Simulation summary

When the reaction NH3 → NH2* + H* (dissociative adsorption) on bare (0001)-oriented α-Al<sub>2</sub>O<sub>3</sub> substrate (1.37 nm² supercell) is calculated with transition-state theory on rev-vdW-DF2//r2SCAN+rVV10 (remark: r2SCAN+rVV10 missed its lab check on barriers), the log10[k(100 °C)/s⁻¹], starting from the adsorbed state is 1.2, the log10[k(200 °C)/s⁻¹], starting from the adsorbed state is 3.3, the log10[k(300 °C)/s⁻¹], starting from the adsorbed state is 4.7 and the log10[k(400 °C)/s⁻¹], starting from the adsorbed state is 5.7.